Simulation summary

When a C atom (bonded to 3 H and C) of intact adsorbed acetic acid on non-crystalline HfO2 carrying 6.7 OH per nm² of surface (at a coverage of 0.84/nm²) is calculated with r2SCAN ΔSCF on r2SCAN+rVV10 geometries (remark: its lab check passed, but had no case like this; one small patch, and a learned potential made the glass), the C 1s core-level binding energy (CLBE, from the surface's pre-adsorption vacuum level, aligned to one measured peak) is 290.70 eV.

When isolated antimony adatom on an unsupported phosphorene monolayer is calculated with HSE (remark: such sites, shapes and spins missed their lab check), the overall spin moment when the charge is +1 is 0.0 Bohr magnetons, the d(Sb–P) to the nearest neighbour at q = +1 is 2.52 Å, the height of the Sb atom above the outermost atomic plane (q = +1) is 1.73 Å, the Bader (QTAIM) charge of the Sb atom, q = +1 is 0.44 e, the overall spin moment when the charge is 0 is 1 Bohr magnetons and the d(Sb–P) to the nearest neighbour at q = 0 is 2.45 Å.

When an O atom (of a hydroxyl; neighbours Ga at 1.84 Å (which has 4 O), In at 2.12 Å (5 O); H at 1.042 Å; 1.04 Å from the defect) at interstitial H (charge +1; as a hydroxyl; nearest metals Ga at 2.3 Å, In at 2.7 Å, In at 2.8 Å, Ga at 2.8 Å and In at 3.0 Å) in InGaZnO4 in the amorphous state is calculated with r2SCAN with a full core hole (remark: such values missed their lab check; a learned potential made the glass), the oxygen K-edge absorption threshold shift ΔE relative to the same atom in the absence of the defect is 1.64 eV and the O K-edge XAS centroid shift vs. the same atom in the defect-free structure is 0.97 eV.

We ran transition-state theory on rev-vdW-DF2//r2SCAN+rVV10 on the reaction Mo(NtBu)2(NMe2)2 → Mo(NtBu)2(NMe2)* + NMe2* (Mo(NtBu)2(NMe2)2 = bis(tert-butylimido)bis(dimethylamido)molybdenum) at a full inhibitor layer of (dimethylamino)trimethylsilane (bound by SiMe3(NMe2) → SiC5H14N* + ½ H2; 2.0 per nm²), less one molecule per cell, on pristine W(110) (1.48 nm² supercell, gas pressure 10 Pa) (remark: not checked against measurements; an unconfirmed saddle; the inhibitors move aside, over an unknown barrier; the product can fall back, so it assumes a further step that takes 1 s; with estimated vibrations) and found that its base-10 logarithm of the per-site net rate in s⁻¹ at 150 °C, assuming no competing reactions is 1.2, its base-10 logarithm of the per-site net rate in s⁻¹ at 250 °C, assuming no competing reactions is 1.0 and its base-10 logarithm of the per-site net rate in s⁻¹ at 350 °C, assuming no competing reactions is 0.8.

When a 3-atom Au cluster on the bare TaC(100) surface (no chemical reaction with the support) is calculated with r2SCAN+rVV10 (remark: this method missed its lab check), the energy of the heaped or upright form less the flat-lying form is 0.42 eV.

When the band of the Ru-B stretch of B bonded to two Cl and three Ru (mixed with the skeletal bend at B bonded to two Cl and three Ru; one mode per cell) at the reacting site after the step BCl3 → BCl2* + Cl* on pristine Ru(0001) (cell area 1.0 nm²) is calculated with GGA-PBEsol (remark: not checked against measurements; the product may have lower forms), the per-cell infrared absorption intensity for light polarized normal to the surface is 2.0 km/mol.

We ran LAK on monoclinic Pt5Se4 (P21/c, no. 14) (r2SCAN-relaxed structure, b < a < c) and found that its resistivity-mean free path product ρλ in the constant-λ approximation (from the orientationally averaged conductivity) is 24.3 ×10⁻¹⁶ Ω m².

We ran PBEsol on rescaled r2SCAN geometries on (100) cleavage through a layer of substitutional P on Si sites in cubic Si (Fd-3m, no. 227) (1 P per 4 primitive in-plane unit cells (planar density 1.69 × 10¹⁴ cm⁻²), electrically neutral cell, fracture plane between layers initially 1.36 Å apart) (remark: not checked against measurements; may be of another magnetic state) and found that its rigid ΔW_sep per P atom (doped minus pure crystal) is -1.35 eV, its critical stress σc for rigid cleavage, estimated at the r²SCAN peak-stress opening is 29.3 GPa and its peak traction change Δσ_max/σ_max,0 relative to the pure crystal (estimated at the r²SCAN peak opening) is -2.4 %.